hybrid DFT (HSE06) gives an O vacancy with added 2 F near the interface of monoclinic HfO2(001) on amorphous SiO2 (2.0 Å into the amorphous SiO2 from interface 1) (remark: one site in one model; not checked against measurements) a binding energy (positive if bound) relative to 2 free F atoms (Fermi level at the VBM of monoclinic HfO2) of 3.49 eV and a binding energy (positive if bound) relative to 2 free F atoms (Fermi level at mid-gap of monoclinic HfO2) of 9.18 eV. RPBE predicts that a Ge dangling bond (backed by two Ge and one O) near the interface of SiO2 on Ge(001) (0.6 Å into the Ge from interface 1, total charge 0, reaction: Ge• + HCl → Ge-Cl + H) (remark: one path at one site in one model; a route with other bond changes is lower; the released atom ends up bonded, not free; an end point may not be fully relaxed; may include a change elsewhere in the stack; more than one step, with one saddle converged; not checked against measurements) has an energy of the transition state relative to the neutral dangling bond alone and HCl in the gas of 2.59 eV. harmonic transition-state theory on rev-vdW-DF2 gives cleavage of hydrogen from surface-bound CH$_2$C(CH)CH$_2$, with CH$_2$C(C)CH$_2$ and H both staying adsorbed, on Ni$_2$Al$_3$(10$\bar{1}$1) terminated by aluminum (remark: this method missed its lab check on barriers) a log10 of the forward rate constant in s⁻¹ (200 °C) of -3.1, a log10 of the forward rate constant in s⁻¹ (300 °C) of -0.2, a log10 of the forward rate constant in s⁻¹ (400 °C) of 1.9 and a log10 of the backward rate constant in s⁻¹ (300 °C, per site at unit coverages) of 0.0. r2SCAN with a full core hole predicts that an O atom (neighbours Ga at 1.83 Å (which has 4 O), Zn at 1.85 Å (3 O), Zn at 2.01 Å (4 O); 2.59 Å from the defect) at an O vacancy (charge 0; the missing O was bonded to 2 Ga and 1 Zn; nearest metals Ga at 1.5 Å, Ga at 1.6 Å, Zn at 2.4 Å, Ga at 3.3 Å and Zn at 3.5 Å) in amorphous phase of In-Ga-Zn-O with 1:3:6 cation stoichiometry (remark: such values missed their lab check; a learned potential made the glass) has a shift of the onset of the O K-edge absorption (relative to the same atom without the defect) of -0.40 eV and a shift of the centroid of the O K-edge absorption (relative to the same atom without the defect) of -0.12 eV. PBE0-D3(BJ)/SMD//B3LYP-D4 predicts that the aqueous cleavage of the Si-O bond of Si(OSiH3)2(CH3)-OSiH3 (a cluster model of a low-k organosilicate) by water (helped by acetic acid) (3 further explicit waters, etchant at 1 mol/L, an alternative to the lowest path found, associative path) (remark: this method missed its lab check) has a Gibbs energy barrier at 25 °C (largest rise from the reactants or any minimum reached first) of 100.9 kJ/mol. r2SCAN + transition-state theory gives interstitial H in amorphous In-Ga-Mg oxide (In:Ga:Mg = 1:1:1) (154-atom sample no. 4) (remark: a learned potential made the glass; the activation energy is too high, to judge by measurements on In-Ga-Zn oxides) an activation energy of the defect's diffusivity (charge +1, 100 to 400 °C) of 1.41 eV and a log10 of the diffusivity's Arrhenius prefactor in cm²/s (charge +1, 100 to 400 °C) of -0.6. ωB97X-D3(BJ) gives the product complex of the gas-phase ligand exchange Hf(N(CH3)2)3Cp + Al(CH3)3 → Hf(N(CH3)2)2(CH3)Cp + Al(N(CH3)2)(CH3)2 (in the singlet electronic state) a Al-N distance (bond that the reaction forms) of 1.92 Å and a Al-N Mayer bond order (bond that the reaction forms) of 0.64. r2SCAN ΔSCF on r2SCAN+rVV10 geometries gives an In atom (in C2H6In; bonded to 2 C, and to 2 O of the surface) of the adsorbed product of the step O-H* + InMe3 → O-InMe2* + CH4 on hydroxylated hexagonal La$_2$O$_3$(0001) (10.0 OH/nm²) (surface coverage 0.83 nm⁻²) (remark: its lab check passed, but had no case like this; one of several forms of this termination; the surface is metastable, as it has a lower form; its calibration, in a metal, may not carry over; the product may have lower forms; a little less sure, as it converged slowly) a core-level In 3d5/2 binding energy (from the vacuum level of the adsorbate-free surface, calibrated to one measured line) of 448.19 eV. DD-r2SCAN gives a pair made of a Ca-for-Ga substitution and a P-for-N substitution (CaGa–PN) in wurtzite GaN (P6$_3$mc) (spin magnetic moments of 0 and 1 μB in charge states +1 and 0, respectively, metastable in charge state +1) (remark: it has rearranged away from the named sites; one vibration describes it poorly; from an extrapolated curve; such values missed their lab check) a Huang Rhys factor (charge +1, from the geometry of charge 0) of 32. ωB97M-V/SMD//B3LYP-D4 predicts that the aqueous-phase reaction of the OH⁻ anion with the cyclic silicon nitride cluster SiF$_2$NH(SiH$_2$NH)$_3$ that breaks the Si–N bond of SiF$_2$-NH (3 extra explicit H2O, [etchant] = 1 M, associative alternative to the lowest pathway found) (remark: this method missed its lab check; ωB97M-V's Si-N barriers are far below those from measured etch rates) has a Gibbs energy barrier at 25 °C (largest rise from the reactants or any minimum reached first) of 63.8 kJ/mol. DFT (r2SCAN) predicts that a Ga atom (bonded to 4 O; 3.89 Å from the defect) at an O vacancy with one H 2.4 Å away (charge -1; as H on metal; the missing O was bonded to 3 Ga; the metals nearest to the vacant site are Ga at 1.4 Å, Zn at 2.0 Å, Ga at 2.3 Å, Zn at 3.0 Å and Ga at 3.2 Å) in amorphous phase of In-Ga-Zn-O with 1:2:1 cation stoichiometry (remark: not checked against measurements; a learned potential made the glass; metals trap two of the electrons, and in HSE06 such forms are almost never as stable as charge +1; without the cell's charged background, about 0.2 eV higher per unit of positive charge; with the core hole its sign may differ) has an initial-state Ga 1s binding-energy shift (relative to its element's mean in the defect-free film) of 0.10 eV and an initial-state Ga 1s binding-energy shift (relative to the same atom without the defect) of 0.28 eV. DFT (r2SCAN) gives a Na-for-Al substitution (NaAl) in ordered In$_{0.25}$Al$_{0.75}$As (P$\bar{4}$3m) (chemically ordered alloy) a distance from the Na atom to its nearest neighbour, As (charge -1) of 2.68 Å, a displacement of the Na atom from the lattice site (charge -1) of 0.27 Å, a distance from the Na atom to its nearest neighbour, As (charge -2) of 2.66 Å and a displacement of the Na atom from the lattice site (charge -2) of 0.03 Å.